Simulation summary

Bi2CoNiO6 (P4mm), +2% uniaxial strain along [001]
functional: rev-vdW-DF2
mean transverse strain: -0.409 %